* splitting of adsorbed MoCl into molybdenum and chlorine adatoms on the (110) face of molybdenum already covered with 14.3 silicon atoms per square nanometer, surface cell area 1.12 nm²: harmonic transition-state theory on optB88-vdW//rev-vdW-DF2 (remark: the same calculation in rev-vdW-DF2 missed its lab check on clean surfaces' barriers; the surface itself rearranges; the barrier may be too high, as the path starts above the reactants' lowest state) log₁₀ of the forward rate constant kf (s⁻¹) at 200 °C 5.1, log₁₀ of the forward rate constant kf (s⁻¹) at 300 °C 6.4, log₁₀ of the forward rate constant kf (s⁻¹) at 400 °C 7.2, log10 of the reverse rate coefficient in s⁻¹ per surface site at 300 °C, for unit coverages of the reacting species 8.0
* reaction tmm* + O* → CH2C(CH)CH2* + OH* on Ru(10-11), tmm: trimethylenemethane: harmonic transition-state theory on RPBE//rev-vdW-DF2 log10 of the forward rate constant in site⁻¹ s⁻¹ at 200 °C and unit coverages -1.2, log10 of the forward rate constant in site⁻¹ s⁻¹ at 300 °C and unit coverages 1.3, log10 of the forward rate constant in site⁻¹ s⁻¹ at 400 °C and unit coverages 3.1, log10 of the reverse rate coefficient in s⁻¹ per surface site at 300 °C, for unit coverages of the reacting species 5.6